First-principles data

* a polycrystalline fcc Ir interconnect line with a 0.5 nm nonconducting liner, trench twice as deep as wide, 295 K, diffuse walls, grains as long as the conductor is wide: LAK + a Boltzmann-Landauer line model (remark: not checked against measurements; some of the line model's inputs missed their lab checks; the functionals differ widely on the bulk resistivity) resistance per length (8 nm wide trench) 1770 Ω/μm, resistance per length (10 nm wide trench) 932 Ω/μm, resistance per length (15 nm wide trench) 308 Ω/μm, resistance per length (20 nm wide trench) 147 Ω/μm, resistance per length (50 nm wide trench) 16.6 Ω/μm
* polycrystalline Au (fcc) line with a 1 nm nonconducting liner, trench twice as deep as wide, 295 K, diffuse walls, no grain boundaries: PBEsol + spin-orbit coupling + a Boltzmann-Landauer line model (remark: not checked against measurements; some of the line model's inputs missed their lab checks) resistance per length (12 nm wide trench) 371 Ω/μm